1. HfGeO₄ [I4₁/a]: DFT-LDA (remark: doubtful: it includes the strain energy of another functional's geometry) formation energy -3.02 eV/atom
2. GaAl2P3 [Cmc21]: SevenNet-l3i5 (machine-learned potential) formation energy -0.57 eV/atom
3. ZrSnSe4 [P21/m]: rVV10 formation energy -0.78 eV/atom
4. YbNi₂Sn [Pm3̄m]: r²SCAN (remark: doubtful) formation energy -0.20 eV/atom
5. TiMo₂NbTe₈ [Pmm2]: PET-OMat-S (machine-learned potential) (remark: doubtful: it includes the strain energy of another functional's geometry) formation energy -0.37 eV/atom
6. ZnCd₄S₂Te₃ [Cm]: PET-OMat-S (machine-learned potential) formation energy -0.51 eV/atom
7. Zr₆GaBi₂ [P6̄2m]: r²SCAN formation energy -0.54 eV/atom
8. Nb₅Mo₄Co [P4/mmm]: PET-OMat-S (machine-learned potential) formation energy -0.07 eV/atom
9. FeNiRh₄S₈ [F4̄3m]: MS2 (remark: doubtful: it includes the strain energy of another functional's geometry) formation energy -0.43 eV/atom
10. NaTlO2 [I41/amd]: MACE-MPA-0 (machine-learned potential) formation energy -1.18 eV/atom
11. Pd₂Pt₆Si [Immm]: SOGGA formation energy -0.21 eV/atom
12. Sc₅Zn₄Al [P4/mmm]: r2SCAN+rVV10 formation energy -0.44 eV/atom
13. HfTiSi4 [Pmma]: r2SCAN+SOC (remark: doubtful: it includes the strain energy of another functional's geometry) formation energy -0.55 eV/atom
14. MgZnGe4O10 [C2]: MACE-MPA-0 (machine-learned potential) formation energy -1.90 eV/atom
15. CdHg₂Te₃ [Pmm2]: PET-OMAD-S+D3(BJ) (machine-learned potential) formation energy -0.12 eV/atom
16. orthorhombic ZnGeN₂ [Pna2₁]: AM05 (remark: doubtful: it includes the strain energy of another functional's geometry) formation energy -0.35 eV/atom